{"compound": "Sc₅Rh₄Si₆(013) slab", "space_group": "Immm, orthorhombic", "method": "r2SCAN+rVV10", "E_vac − EF [eV]": 3.91}
{"compound": "SmCuIn₂(132) slab", "space_group": "Cmcm, orthorhombic", "method": "r²SCAN", "E_vac − EF [eV]": 3.88}
{"compound": "AlTi₂O₅(011) slab", "space_group": "Cmcm, orthorhombic", "method": "r²SCAN", "E_vac − EF [eV]": 3.52}
{"compound": "Pd₈In₂Po(001) slab", "space_group": "P4/mmm, tetragonal", "method": "r²SCAN", "E_vac − EF [eV]": 4.60}
{"compound": "ScHf₃(213̄1) slab", "space_group": "P6₃/mmc, hexagonal", "method": "r²SCAN", "E_vac − EF [eV]": 3.38}
{"compound": "LaY2Ge4", "space_group": "Immm", "system": "(001) surface", "method": "r²SCAN", "E_vac − EF [eV]": 2.27}
{"compound": "Ta2Si", "space_group": "Pnma", "system": "(112) surface", "method": "r²SCAN", "E_vac − EF [eV]": 4.30}
{"compound": "Fe₃InGe₂(0001) slab", "space_group": "P6/mmm, hexagonal", "method": "r²SCAN", "E_vac − EF [eV]": 5.00}
{"compound": "Ca₂SnGe₂(211) slab", "space_group": "P4/mbm, tetragonal", "method": "r²SCAN", "E_vac − EF [eV]": 3.66}
{"compound": "scandium digermanide(130) slab", "space_group": "Cmcm, orthorhombic", "method": "r²SCAN", "E_vac − EF [eV]": 4.18}
{"compound": "CoTi₃S₆(0001) slab", "space_group": "R3̄, rhombohedral", "method": "r²SCAN", "E_vac − EF [eV]": 4.50}
{"compound": "Ba₃Sn₂N₂(201̄) slab", "space_group": "P2₁/m, monoclinic", "method": "r²SCAN", "E_vac − EF [eV]": 2.57}
{"compound": "MgCu₂(213̄0) slab", "space_group": "P6₃/mmc, hexagonal", "method": "r²SCAN", "E_vac − EF [eV]": 3.90}
{"compound": "Ir₂ZrSi(210) slab", "space_group": "Pnma, orthorhombic", "method": "r²SCAN", "E_vac − EF [eV]": 4.22}
{"compound": "Ca2MnZn2As2O2", "space_group": "I4/mmm", "system": "(103) surface", "method": "r²SCAN", "E_vac − EF [eV]": 2.55}
{"compound": "LaB₂C₂(101) slab", "space_group": "P4/mbm, tetragonal", "method": "GGA-PBEsol", "E_vac − EF [eV]": 2.66}
{"compound": "BaLa₂O₂(001) slab", "space_group": "I4/mmm, tetragonal", "method": "r²SCAN", "E_vac − EF [eV]": 2.26}
{"compound": "WSi(001) slab", "space_group": "P4/nmm, tetragonal", "method": "r²SCAN", "E_vac − EF [eV]": 4.21}
{"compound": "CePtSi₂(111) slab", "space_group": "Cmcm, orthorhombic", "method": "r²SCAN", "E_vac − EF [eV]": 4.05}
{"compound": "Ni₂Ga(112̄2) slab", "space_group": "P6₃/mmc, hexagonal", "system": "non-spin-polarized", "method": "r²SCAN", "E_vac − EF [eV]": 4.60}
{"compound": "Ca5GeSi2", "space_group": "I4/mcm", "system": "(112) surface", "method": "GGA-PBEsol", "E_vac − EF [eV]": 2.39}
{"compound": "ScNbSi", "space_group": "Pnma", "system": "(001) surface", "method": "r²SCAN", "E_vac − EF [eV]": 3.61}
{"compound": "Ta3Te2", "space_group": "R32", "system": "(10-10) surface", "method": "r²SCAN", "E_vac − EF [eV]": 3.79}
{"compound": "NpPd7", "space_group": "Fm-3m", "system": "(110) surface", "method": "GGA-PBEsol", "E_vac − EF [eV]": 4.43}